surface reaction Mo(NH₃)Cl(ads) → Mo(HCl)(NH₂)(ads) on Mo/N-terminated β-Mo₂N(001)
functional: r2SCAN+rVV10//rev-vdW-DF2
remark: this method puts whole depositions too far uphill
reaction energy (each species adsorbed separately): 1.73 eV

splitting of Nb(CO)₄* into Nb(CO)₃* and CO* on the NbSi₂(10-12) surface with silicon as the outermost layer
functional: r2SCAN+rVV10//rev-vdW-DF2
remark: this method puts whole depositions too far uphill; the surface itself rearranges
reaction energy (each species adsorbed separately): -0.37 eV

OH-terminated amorphous HfO₂ (6.7 OH nm⁻²), reaction Hf(NMe2)4 → HfC8H24N4(H)* (in which the surface's O-H bond parts, with what it took from the surface in brackets; Hf(NMe2)4 = tetrakis(dimethylamido)hafnium) at a full inhibitor layer of aniline (bound by aniline + OH* → C6H6N* + H2O; 4.2 per nm²), less one molecule per cell,, supercell area of 1.19 nm²
functional: rev-vdW-DF2//r2SCAN+rVV10
remark: not checked against measurements; one patch of a glass that a learned potential made
reaction energy (from the separated reactants to the adsorbed products): -1.05 eV

CHNH_ads → CNH_ads + H_ads on silicon-terminated TaSi₂(10-12)
functional: optB88-vdW//rev-vdW-DF2
remark: not checked against measurements
reaction energy (each species adsorbed separately): 0.06 eV

bare (110) face of tungsten, reaction HfCp(NMe2)3 → C11H22HfN3* + H* (by C-H scission; HfCp(NMe2)3 = (cyclopentadienyl)tris(dimethylamido)hafnium) at a full inhibitor layer of benzaldehyde (bound by benzaldehyde → C7H5O* + ½ H2; 2.0 per nm²), supercell area of 1.48 nm²
functional: optB88-vdW//r2SCAN+rVV10
remark: not checked against measurements; a product has no bond to the surface, and might desorb
reaction energy (from the separated reactants to the adsorbed products): -0.61 eV

reaction tmm* → CH2C(CH)CH2* + H* on Si-terminated tetragonal MoSi2(112), tmm: trimethylenemethane
functional: RPBE//rev-vdW-DF2
remark: not checked against measurements
reaction energy (each species adsorbed separately): 0.30 eV

conversion of adsorbed Rh(CH₃)(CO)₂ and adsorbed hydrogen into adsorbed Rh(CO)₂ and adsorbed CH₄ on Rh(211)
functional: RPBE//rev-vdW-DF2
remark: this method puts whole depositions too far uphill
reaction energy (each species adsorbed separately): -0.31 eV

CH₂NH* → CH₂* + NH* on Ru(0001)
functional: optB88-vdW//rev-vdW-DF2
remark: not checked against measurements
reaction energy (each species adsorbed separately): -0.77 eV

bare (111) face of copper, reaction Hf(OtBu)4 → C16H35HfO4* + H* (by C-H scission; Hf(OtBu)4 = tetrakis(tert-butoxo)hafnium) at a full inhibitor layer of ethanol (bound by EtOH → C2H5O* + ½ H2; 4.7 per nm²), supercell area of 1.48 nm²
functional: r2SCAN+rVV10
remark: not checked against measurements; the inhibitors move aside, over an unknown barrier
reaction energy (from the separated reactants to the adsorbed products): 0.28 eV

amorphous Al2O3, reaction Al-O + HF → Al-F + H-O of one molecule with one Al-O bond, at one 1.68 Å bond picked for a low product, with the attacked Al bonded to 4 O, and the leaving O to 2 Al at an angle of 125° to the bond
functional: rev-vdW-DF2 on r2SCAN+rVV10 geometries
remark: the same calculation in r2SCAN+rVV10 missed its lab check on reaction energies; a learned potential made the glass; other bonds change too; the search is unsure in glasses with a metal; the molecule falls apart with no barrier; the attacked bond doesn't fully break
reaction energy (from the free gas and the empty glass, negative if favourable): -1.37 eV

the reaction Ti(N(CH3)2)2(NH3)Cl2* → Ti(N(CH3)2)2Cl2* + NH3* on N/Ti-terminated TiN(100)
functional: rev-vdW-DF2
remark: this method puts whole depositions too far uphill
reaction energy (each species adsorbed separately): 0.05 eV

the reaction SiHCH2CHCH2* → SiCH2CHCH2* + H* on Co/Si-terminated CoSi(100)
functional: optB88-vdW//rev-vdW-DF2
remark: not checked against measurements
reaction energy (each species adsorbed separately): 0.23 eV

methyl-terminated amorphous SiO₂ with residual OH (2.8 Si-CH₃ and 1.4 OH per nm²), a model of SiOCH, reaction Ru(dmbd)(CO)3 → Ru(dmbd)(CO)2* + CO (Ru(dmbd)(CO)3 = tricarbonyl(2,3-dimethylbutadiene)ruthenium) at a full inhibitor layer of acetic acid (bound by AcOH + OH* → C2H3O2* + H2O; 0.7 per nm²), supercell area of 1.45 nm²
functional: rev-vdW-DF2//r2SCAN+rVV10
remark: not checked against measurements; one patch of a glass that a learned potential made; the slab may have a lower form
reaction energy (from the separated reactants to the adsorbed products): 1.09 eV
reaction energy (from the separated reactants to the separated products): 1.30 eV

the reaction CH3OH* + O* → CH3O* + OH* on Mo(110)
functional: optB88-vdW//rev-vdW-DF2
remark: not checked against measurements
reaction energy (each species adsorbed separately): -0.47 eV

Ir(CH₂CHCH₂)₃* dissociation to Ir(CH₂CHCH₂)₂(CH₂CHCH)* + H* on Si-terminated IrSi(011) (cell axes ordered b < a < c)
functional: optB88-vdW//rev-vdW-DF2
remark: this method puts whole depositions too far uphill
reaction energy (each species adsorbed separately): -0.70 eV

bare C54-TiSi2(001), reaction Ru(chd)(CO)3 → Ru(CO)3* + chd* (with further changes of bonds; Ru(chd)(CO)3 = tricarbonyl(1,3-cyclohexadiene)ruthenium), 1.57 nm² cell
functional: optB88-vdW//r2SCAN+rVV10
remark: not checked against measurements; other bonds change too; the slab has a lower form
reaction energy (from the separated reactants to the adsorbed products): -2.63 eV

OH-terminated amorphous InGaZnO₄ (6.9 OH nm⁻²), reaction Ru(tmm)(CO)3 → Ru(tmm)(CO)2* + CO (Ru(tmm)(CO)3 = tricarbonyl(trimethylenemethane)ruthenium) at a full inhibitor layer of (dimethylamino)trimethylsilane (bound by SiMe3(NMe2) + H* → SiC3H9* + C2H7N; 3.4 per nm²), less one molecule per cell,, supercell area of 1.16 nm²
functional: rev-vdW-DF2//r2SCAN+rVV10
remark: not checked against measurements; one patch of a glass that a learned potential made; the slab has a lower form
reaction energy (from the separated reactants to the adsorbed products): 1.86 eV
reaction energy (from the separated reactants to the separated products): 1.71 eV

elementary step *Ni(tmeda)Cl₂ + *Al(CH₃)₂ → *Ni(tmeda)Cl + *Al(CH₃)₂Cl on NiAl(110) (Al/Ni-terminated), tmeda: tetramethylethylenediamine
functional: r2SCAN+rVV10//rev-vdW-DF2
remark: this method puts whole depositions too far uphill
reaction energy (each species adsorbed separately): -0.75 eV

Cl-terminated Ge(111) with one Cl per top-layer Ge atom, etch step Cl2(g) → Cl (near the surface, with no covalent bond to it) + Cl (on its neighbour Ge), with the surface's Ge-Ge parted (the first reaction of Cl2 near the Ge-Ge back bond of (*Ge)3GeCl), cell area 1.25 nm²
functional: HSE06-D3(BJ)//r2SCAN+rVV10
remark: not checked against measurements; its electronic state is in doubt
reaction energy (from the separated reactants to the product): 1.59 eV

reaction TaCl* → Ta* + Cl* on N-terminated ε-TaN(10-11)
functional: rev-vdW-DF2
remark: this method puts whole depositions too far uphill
reaction energy (each species adsorbed separately): 0.49 eV

reaction Ir(acac)(CO)2* + H* → Ir(CO)2* + Hacac* on Ir(211), Hacac: acetylacetone (enol), acac: acetylacetonate
functional: r2SCAN+rVV10//rev-vdW-DF2
remark: this method puts whole depositions too far uphill
reaction energy (each species adsorbed separately): -0.02 eV

Cl-terminated Si(001)-(2×1), reaction SiH2(g) + Cl* → SiH2Cl* (insertion in a surface bond) at a surface Si atom, surface supercell of 2.36 nm²
functional: HSE06-D3(BJ)//r2SCAN+rVV10
remark: not checked against measurements; a structure isn't fully relaxed
reaction energy (from the separated reactants to the product): -2.93 eV

otherwise clean germanium (001)-(2×1) surface, reaction H* + Cl* → HCl(g) (recombinative desorption) at the two atoms of one dimer (Ge-H and Sn-Cl), surface supercell of 2.56 nm²
functional: r2SCAN+rVV10
remark: not checked against measurements; the reference surface relaxed to a lower form
reaction energy (to the separated products): 1.79 eV
reaction energy (to the adsorbed products, before desorption): 1.55 eV
desorption energy of the gaseous product: 0.24 eV

the reaction cyclo[CH(SiI3)CHCHCHCH]* → cyclo[CH(SiI2)CHCHCHCH]* + I* on Ni-terminated δ-Ni2Si(100) (axes b < a < c)
functional: rev-vdW-DF2
remark: not checked against measurements
reaction energy (each species adsorbed separately): -2.34 eV